First-principles data

Compound  Case  Method  Remark  Result
amorphous WO₃ with an OH density of 4.1 nm⁻², as a model of native W oxide  bis(ethylcyclopentadienyl)ruthenium adsorbed on a full inhibitor layer of butylphosphonic acid (bound by BuPO3H2 + OH* → PC4H10O3* + H2O; 1.4 per nm²), less one molecule per cell,, 1.46 nm² of surface per supercell  r2SCAN+rVV10  one patch of a glass that a learned potential made  shortest distance from the molecule's Ru to the surface's H 2.47 Å; height of the precursor's Ru above the undisturbed layer's top heavy atom -0.8 Å; net Bader charge of the adsorbed molecule 0.15 e
amorphous Si₂N₂O (1.7 NH₂/nm², 3.4 OH/nm², 3.4 NH/nm²)  bis(ethylcyclopentadienyl)ruthenium adsorbed, 1.18 nm² of surface per supercell  r2SCAN+rVV10  one patch of a glass that a learned potential made; the slab has a lower form  shortest distance from the molecule's Ru to the surface's H 2.87 Å; net Bader charge of the adsorbed molecule 0.04 e
a-Al₂O₃ with a surface OH coverage of 7.2 per nm²  (1,3-cyclohexadiene)(p-cymene)ruthenium adsorbed, 1.11 nm² of surface per supercell  r2SCAN+rVV10  includes a surface proton's move; one patch of a glass that a learned potential made; the slab has a lower form  shortest distance from the molecule's Ru to the surface's H 2.78 Å; net Bader charge of the adsorbed molecule 0.02 e
wurtzite CoO(0001) with 5.7 bridging OH per nm² (a model of cobalt's native oxide)  bis(ethylcyclopentadienyl)ruthenium adsorbed on a full inhibitor layer of aniline (bound by aniline + OH* → C6H6N* + H2O; 3.6 per nm²), less one molecule per cell,, 1.40 nm² cell  r2SCAN+rVV10  the reference layer relaxed to a lower form  shortest distance from the molecule's Ru to the surface's H 2.80 Å; height of the precursor's Ru above the undisturbed layer's top heavy atom -0.5 Å; net Bader charge of the adsorbed molecule -0.01 e
amorphous InGaZnO4 with 6.9 OH per nm²  bis(ethylcyclopentadienyl)ruthenium adsorbed, 1.16 nm² cell  r2SCAN+rVV10  crowded by its periodic images; one patch of a glass that a learned potential made; the slab has a lower form  shortest distance from the molecule's Ru to the surface's H 2.56 Å; net Bader charge of the adsorbed molecule 0.05 e
a-SiO₂ with a surface OH coverage of 4.1 per nm²  tricarbonyl(trimethylenemethane)ruthenium adsorbed on a full inhibitor layer of (3-aminopropyl)triethoxysilane (bound by APTES + H* → SiC7H18NO2* + C2H6O; 1.4 per nm²), less one molecule per cell,, 1.45 nm² of surface per supercell  r2SCAN+rVV10  one patch of a glass that a learned potential made; the slab has a lower form  shortest distance from the molecule's Ru to the surface's H 2.78 Å; height of the precursor's Ru above the undisturbed layer's top heavy atom -0.8 Å; net Bader charge of the adsorbed molecule 0.03 e